Calculated properties

Task: estimate the DFT-r2SCAN result for LaMnGe2 [I-4m2, No. 119].
Answer: calculated bandgap 0.00 eV